DFT results

We ran PBEsol on layered perovskite Sr2MoO4 [I4/mmm] (at 2 GPa) and found that its a is 3.864 Å, its unit-cell edge length c is 12.78 Å, its crystal density is 5.836 g/cc, its mean distance to the closest neighbouring atom is 2.110 Å, its shortest bond length from O to its first coordination sphere is 1.932 Å and its maximum first-shell O–neighbour separation r_max is 2.093 Å. Experiment gives Sr2MoO4 (K2MgF4 type, I4/mmm) at ambient pressure a = 3.92, c = 12.84 Å.

When tetragonal ZrOS is calculated with PBE, the a is 3.611 Å, the unit-cell edge length c is 6.392 Å, the crystal density is 5.550 g/cc, the mean distance to the closest neighbouring atom is 2.384 Å, the shortest bond length from Zr to its first coordination sphere is 2.200 Å and the maximum first-shell Zr–neighbour separation r_max is 2.200 Å. When ZrOS (phase not stated) is measured, the density is 4.87 g/cm³.

When La3Al3N2O6 [No. 8] (under uniaxial strain of +1.5% in the [010] direction) is calculated with PBEsol, the a is 12.10 Å, the b-axis length is 5.933 Å, the unit-cell edge length c is 7.135 Å, the crystal density is 4.917 g/cc, the mean distance to the closest neighbouring atom is 1.918 Å and the shortest bond length from La to its first coordination sphere is 2.300 Å.

When Zr3CN2 [No. 164] (under biaxial strain of -1.5% in the (11-20) plane) is calculated with PBEsol, the a is 3.224 Å, the unit-cell edge length c is 7.817 Å, the crystal density is 7.313 g/cc, the mean distance to the closest neighbouring atom is 2.251 Å, the shortest bond length from N to its first coordination sphere is 2.240 Å and the maximum first-shell N–neighbour separation r_max is 2.320 Å.

When WVS4 [P-6m2] is calculated with PBE+D3(BJ), the a is 3.150 Å, the unit-cell edge length c is 11.86 Å, the crystal density is 5.919 g/cc and the mean distance to the closest neighbouring atom is 2.376 Å.

When Ta2Mo2Co11Ni [No. 38] (under biaxial strain of -2.25% in the (001) plane) is calculated with PBEsol, the a is 7.955 Å, the b-axis length is 4.965 Å, the unit-cell edge length c is 8.924 Å, the crystal density is 11.88 g/cc, the mean distance to the closest neighbouring atom is 2.420 Å and the shortest bond length from Ta to its first coordination sphere is 2.483 Å.

We ran PBE+U on NaTlNi2O3 [No. 19] and found that its a is 6.371 Å, its b-axis length is 6.379 Å and its unit-cell edge length c is 9.369 Å.

When AgAuS [No. 70] (under biaxial strain of -2.4% in the (001) plane) is calculated with PBEsol, the a is 9.325 Å, the b-axis length is 9.746 Å, the unit-cell edge length c is 10.60 Å, the crystal density is 9.288 g/cc, the mean distance to the closest neighbouring atom is 2.421 Å and the shortest bond length from S to its first coordination sphere is 2.313 Å. Measurements on unstrained AgAuS (petrovskaite) find a density of 9.44 g/cm³ (X-ray density).

We ran r2SCAN on W3Mo5N8 [C2/m] (+2% uniaxial strain along [001]) and found that its a is 12.44 Å, its b-axis length is 2.833 Å, its unit-cell edge length c is 10.07 Å, its crystal density is 11.72 g/cc, its mean distance to the closest neighbouring atom is 2.156 Å and its shortest bond length from W to its first coordination sphere is 2.148 Å.

We ran PBEsol on ScNbC2 [No. 166] and found that its a is 3.175 Å, its unit-cell edge length c is 15.78 Å, its crystal density is 5.852 g/cc, its mean distance to the closest neighbouring atom is 2.236 Å, its shortest bond length from Sc to its first coordination sphere is 2.299 Å and its maximum first-shell Sc–neighbour separation r_max is 2.299 Å.

We ran PBE on AlCu [Pm-3m] and found that its a is 2.995 Å, its crystal density is 5.596 g/cc and its mean distance to the closest neighbouring atom is 2.594 Å. Experimentally, AlCu (η, C2/m) has a density of 5.31 g/cm³.

We ran PBEsol on TiVSi4 [No. 38] (under biaxial strain of +1.2% in the (001) plane) and found that its a is 3.595 Å, its b-axis length is 3.496 Å, its unit-cell edge length c is 12.89 Å, its crystal density is 4.328 g/cc, its mean distance to the closest neighbouring atom is 2.490 Å and its shortest bond length from Ti to its first coordination sphere is 2.567 Å.

When Ga4Se3S [No. 156] is calculated with PBE+D3(BJ), the a is 3.728 Å, the unit-cell edge length c is 15.73 Å, the crystal density is 4.806 g/cc and the mean distance to the closest neighbouring atom is 2.436 Å.

We ran PBE+D3(BJ) on AlB5N6 [No. 187] (under 2 GPa pressure) and found that its a is 2.643 Å, its unit-cell edge length c is 18.52 Å, its crystal density is 2.448 g/cc, its mean distance to the closest neighbouring atom is 1.526 Å, its shortest bond length from B to its first coordination sphere is 1.526 Å and its maximum first-shell B–neighbour separation r_max is 1.526 Å.

We ran PBEsol on perovskite KZnF3 and found that its a is 4.058 Å, its crystal density is 4.012 g/cc, its mean distance to the closest neighbouring atom is 2.197 Å, its shortest bond length from F to its first coordination sphere is 2.029 Å and its maximum first-shell F–neighbour separation r_max is 2.029 Å. In the lab, it shows a = 4.056 Å (cubic perovskite) and a density of 4.024 g/cm³ (cubic perovskite, 295 K, X-ray density).

When Cs2PbSnI6 [No. 83] (under biaxial strain of -3% in the (001) plane) is calculated with PBEsol, the a is 8.303 Å, the unit-cell edge length c is 6.411 Å, the crystal density is 5.084 g/cc, the mean distance to the closest neighbouring atom is 3.230 Å, the shortest bond length from Cs to its first coordination sphere is 3.804 Å and the maximum first-shell Cs–neighbour separation r_max is 4.152 Å.